Computed values

PBEsol on r2SCAN+rVV10 geometries predicts that a vacuum-separated Hf0.5Zr0.5O2 (100) slab containing 6 cation planes and constructed from the non-centrosymmetric orthorhombic structure (space group Pca2_1) (polar axis c, Hf and Zr in alternate planes, 1×2 cell, bare, doped with 1 Si for Hf per 51 Å² cell, dopants in the second cation layer at the face with the lower vacuum level before doping) (remark: not checked against measurements; the doped film is only metastable) has a dissolution energy of SiO2 (α-cristobalite) with formation of monoclinic HfO2 of 0.324 eV per Si and a ΔE_vac(doped) − ΔE_vac(undoped), both taken as the originally higher-E_vac face minus the originally lower one of -0.06 eV. one-shot HSE06 on r2SCAN+rVV10 orbitals and geometries predicts that a vacuum-separated ZrO2 (001) slab containing 6 cation planes and constructed from the non-centrosymmetric orthorhombic structure (space group Pca2_1) (polar axis c, 1×2 cell, with 2 × (OH⁻ added on the positive face and H⁺ added on the negative face), doped with 1 Si for Zr per 53 Å² cell, dopants in the middle layers) (remark: not checked against measurements) has a dissolution energy of SiO2 (α-cristobalite) with formation of monoclinic ZrO2 of 1.388 eV per Si. LDA on r2SCAN+rVV10 geometries gives a vacuum-separated HfO2 (100) slab containing 6 cation planes and constructed from the non-centrosymmetric orthorhombic structure (space group Pca2_1) (polar axis c, 1×2 cell, bare, doped with 1 Si for Hf per 51 Å² cell, dopants in the second cation layer) (remark: not checked against measurements; the doped film is only metastable) a dissolution energy of SiO2 (α-cristobalite) with formation of monoclinic HfO2 of 0.289 eV per Si and a dopant-induced shift in the vacuum-level step ΔE_vac (dopant side minus far side) of -0.20 eV.